Task: estimate the HISS result for an O vacancy with added Cl near the interface of orthorhombic Hf0.5Zr0.5O2(100) on amorphous SiO2 (0.7 Å into the orthorhombic Hf0.5Zr0.5O2 from interface 1) (remark: one site in one model; shallow levels aren't counted).
Answer: stable charge state (EF at VBM of orthorhombic Hf0.5Zr0.5O2) 1 e and most stable charge state for EF at the conduction band minimum of orthorhombic Hf0.5Zr0.5O2 -1 e

Task: estimate the rev-vdW-DF2 on r²SCAN+rVV10 geometries result for Cd (single atom) / free-standing pristine 1L InSe (remark: the same calculation in r2SCAN+rVV10 missed its lab check).
Answer: E_ads at the most favorable site, referenced to the isolated atom, positive for binding 0.14 eV and energy of the transition state for crossing the sheet, with the free atom as zero 1.55 eV

Task: estimate the PBE0-D3(BJ)//ωB97X-D3(BJ) result for the gas-phase DEA reaction e⁻ + CrO → Cr + O⁻ (remark: not checked against measurements).
Answer: 0 K thermochemical threshold energy 2.76 eV

Task: estimate the r²SCAN on HSE06 geometries result for the Zn_i defect in Si (silicon) (charge +1, spin 1/2, about Td symmetry, nucleus: Si with 4 Si at 2.35 to 2.36 Å, 4.72 Å from the atom with the most spin, mean of 4 alike) (remark: probably depends on the cell's size).
Answer: net spin within the atom's Voronoi cell 0.002 electrons

Q: What does HSE06 give for the Ag_Mo defect in 2H-molybdenum(IV) sulfide (remark: less sure for a partly filled d or f shell)?
A: The transition level ε(0/−1) measured from the VBM is 0.54 eV, the transition level ε(0/−1) measured down from the CBM is 0.91 eV, the transition level ε(−1/−2) measured from the VBM is 1.15 eV and the transition level ε(−1/−2) measured down from the CBM is 0.30 eV.

Task: estimate the rev-vdW-DF2 result for MeSH adsorbed on W(110), with half a layer of O in threefold hollows (2×1) (coverage 0.88 per nm², reacted: split into CH3S (on W) and H (on W), 1 S-H bond opened) (remark: not checked against measurements; other products may be lower).
Answer: adsorption energy with surface reaction, referenced to the gas-phase molecule (exothermic negative) -2.24 eV

Task: estimate the r²SCAN with semicore states result for an O atom (bonded to 1 In, 1 Ga and 2 Zn at 1.84 to 2.18 Å) in underdense amorphous InGaZnO4 of density 5.24 g/cm³ (defect-free, quenched sample 3) (remark: such values missed their lab check; a learned potential made the glass).
Answer: ¹⁷O NMR quadrupolar coupling parameter C_Q 2.91 MHz

Q: What does r²SCAN+rVV10 give for the reaction Ru(tmm)(CO)3 → C7H5O3Ru* + H* (by C-H scission; Ru(tmm)(CO)3 = tricarbonyl(trimethylenemethane)ruthenium) on bare Ir(111) (1.02 nm² cell) (remark: not checked against measurements)?
A: The ΔE_rxn (separated reactants → adsorbed products) is -3.47 eV.

Q: What does B3LYP-D4/C-PCM give for the fourth intermediate in the aqueous cleavage of the Si-N bond of Si(NH2)3-NH2 (a cluster model of silicon nitride) by H3PO4 with H3O⁺ (3 further explicit waters, etchant at 1 mol/L, its parts already together, associative path; at this point: adduct)?
A: The Si-N bond distance (bond to the leaving group) is 1.944 Å.

Q: What does rev-vdW-DF2 give for Ga substituting for one Si atom at a depth of 5.1 Å in Si-terminated PtSi(011) (axes b < a < c)?
A: The height of the gallium atom over the uppermost atoms of the pristine surface is -5.08 Å, the deviation of the gallium atom from the regular lattice position is 0.04 Å, the closest gallium–platinum contact distance is 2.52 Å, the closest gallium–silicon contact distance is 2.89 Å, the Ga Bader charge is 0.70 e and the maximum displacement of the host atoms is 0.10 Å.

Task: estimate the HSE06-D3(BJ)//r²SCAN+rVV10 result for the etch step *GaF3 + HF(g) → *GaF3-F + H (on 1 O) (HF splitting its H-F bond) on fluorinated β-Ga2O3(010), with 2.9 terminal F and 8.7 bridging F per nm² (1.37 nm² cell) (remark: the surface is metastable, as it has a lower form).
Answer: calculated electronic gap of the starting thin slab model, counting surface states 4.51 eV, E_HOMO − E_vac of the slab before reaction -9.85 eV, slab conduction band minimum (CBM) including surface states, relative to vacuum, before reaction -5.34 eV, calculated HOMO–LUMO gap of the thin slab at the transition state, including surface states 4.56 eV and calculated band gap of the thin slab with adsorbed products, including surface states 4.56 eV

Q: What does PBEsol ΔSCF on r²SCAN+rVV10 geometries give for a C atom (in CH3; bonded to 3 H, and to Al of the surface) of reacted SiMe3F (split into C2H6FSi (on Al and O) and CH3 (on Al)) on clean α-Al2O3(0001) slab (coverage 0.73 per nm²) (remark: its lab check passed, but had no case like this; other products may be lower)?
A: The EB(C 1s) (adsorbate-free surface E_vac = 0, calibrated to one experimental line) is 288.34 eV.